DFT results

Ag$_{2}$SiSe$_{3}$ (space group Cc, No. 9), at 1.5 GPa / DD-PBE0 / calculated band gap: 1.76 eV
Mn$_{3}$Cu$_{3}$Se$_{8}$ (space group R-3m, No. 166), spins parallel / DFT-r2SCAN / max. atomic spin moment m$_{s}$: 3.562 μ_B